Simulation summary

According to HSE06 hybrid DFT, Li3MoO3H3 (R3) has a calculated smallest direct gap of 4.285 eV. At the PET-OMAD-S (machine-learned potential) level, Sc4CSeS2 (Fmmm, orthorhombic) shows a volume of 16.6 Å³ per atom. According to rev-vdW-DF2, Cu6CoNi (P-6m2) has a calculated band gap of 0.00 eV. At the DFT-LDA level, AlVIr2 (Fm-3m, cubic) shows a net moment of 0.43 μB per atom. At the SCAN level, hcp copper (biaxial ε∥ = +4.5%, (0001) plane) shows a density of states within about 0.2 eV of the Fermi level of 0.306 states/eV per atom and a mean Fermi velocity of 9.994 10⁵ m/s. At the r2SCAN meta-GGA level, Sc4Sb2SiP (P-3m1, trigonal) shows an energy of formation of -1.09 eV per atom. At the r2SCAN meta-GGA level, Zn2LuYP2O2 (P2/m, monoclinic) shows an onset of strong absorption (10 per μm) of 3.046 eV, a reflectance at 589 nm of 27.10 %, a refractive index at 589 nm of 3.172, an extinction coefficient at 589 nm of 0.023, a refractive index at 193 nm of 1.594 and an extinction coefficient at 193 nm of 2.250. According to DFT (PBEsol), CdLuCsSe3 (Cmcm, orthorhombic) (keeping the CsLuCdTe3 lattice) has a mean electron mass of 0.21 electron masses. According to GW (G₀W₀@PBEsol), sillenite ZrBi12O20 has a calculated smallest direct gap of 3.590 eV. At the PET-OMAD-S (machine-learned potential) level, ZrIr2Pt (P4/mmm) shows a lowest optical phonon at the zone centre (negative if imaginary) of 131.3 cm⁻¹. According to CAM-B3LYP, MgBeSe2 (I-42d) has a calculated smallest direct gap of 6.522 eV. At the r2SCAN meta-GGA level, Ga3CoTi4 (P4/mmm, tetragonal) shows a density of states within about 0.2 eV of the Fermi level of 0.784 states/eV per atom, a shear modulus (Hill average) of 61.31 GPa, a Young's modulus (Hill average) of 160.2 GPa, an elastic constant C11 of 227.7 GPa, an elastic constant C12 of 82.20 GPa and an elastic constant C13 of 104.0 GPa. According to DFT-LDA, Ni9ZnBi2 (P4/mmm) has a net moment of 0.03 μB per atom. At the DFT (PBEsol) level, Pd4Co4W (Cm, monoclinic) shows a density of states within about 0.2 eV of the Fermi level of 0.846 states/eV per atom, a spin polarisation near the Fermi level of -49.22 % and a largest spin moment on one atom of 1.715 μB. At the SevenNet-0 (machine-learned potential) level, U2NBiSe2 (P-4m2, tetragonal) shows a volume of 22.0 Å³ per atom. At the SOGGA level, ordered Mn3Si1.5Ge0.5 (R3m, rhombohedral) shows a net moment of 0.59 μB per atom. According to r2SCAN meta-GGA, Al4CuCoTi2 (R-3m, rhombohedral) (biaxial ε∥ = -1%, (11-20) plane) has a lattice constant c of 20.51 Å, a density of 4.854 g/cm³, a mean distance to the nearest neighbour of 2.493 Å, a shortest distance from Cu to its first shell of neighbours of 2.656 Å, a longest distance from Cu to its first shell of neighbours of 2.915 Å and a strain normal to the (11-20) plane of 1.384 %. According to SOGGA, CaPt2GaPb (P4/nmm) has a bulk modulus of 101 GPa. According to HSE06 hybrid DFT, KHS (potassium sulfhydrate) (Pmc2_1, orthorhombic) (remark: doubtful) has a hole mass (harmonic mean over directions) of 3.993 m_e. At the r2SCAN meta-GGA level, Pd4CaO8 (R-3m, rhombohedral) shows a volume of 14.1 Å³ per atom. At the DFT (PBEsol) level, Au3Ge (Pmmn, orthorhombic) shows a density of states within about 0.2 eV of the Fermi level of 0.266 states/eV per atom. According to mBJ, ordered Sn2Ge2H3Cl5 (P-1, triclinic) has a mean electron mass of 2.25 electron masses. At the GW (G₀W₀@r2SCAN) level, B8P6SbAs (Amm2, orthorhombic) (-2.4% strain applied along the [001] axis) shows a calculated band gap of 1.49 eV. At the HSE06 hybrid DFT level, SrAu2Zn2 (P4/nmm) (on the lattice of SrAu2Al2) shows a density of states within about 0.2 eV of the Fermi level of 0.373 states/eV per atom. At the DFT (PBEsol) level, K2SiH6 (Fm-3m) shows a calculated smallest direct gap of 2.351 eV. According to HSEsol, TaSn2FeO8 (Immm, orthorhombic) (remark: not the ground state) has a largest spin moment on one atom of 4.176 μB. According to rev-vdW-DF2, PdSBr (C2/m, monoclinic) (remark: doubtful) has a hole mass (harmonic mean over directions) of 1.271 m_e. At the DFT (PBEsol) level, ZnCr5V6 (Immm, orthorhombic) shows a lowest optical phonon at the zone centre (negative if imaginary) of 147.2 cm⁻¹. At the TASK level, C8H6Br4 (P-1, triclinic) (at 8 GPa) shows a calculated smallest direct gap of 3.445 eV. At the HISS+SOC level, ZrV3 (P4/nmm) (remark: doubtful: it relaxed to a cell whose proportions differ from the given one's by over 8%) shows a density of states within about 0.2 eV of the Fermi level of 0.951 states/eV per atom. According to DFT (PBEsol), Mo2LaSiGeC (P4mm, tetragonal) has an energy of formation of -0.52 eV per atom. At the HSE06 hybrid DFT level, PtCo2La6 (P-31m, trigonal) shows a calculated band gap of 0.00 eV.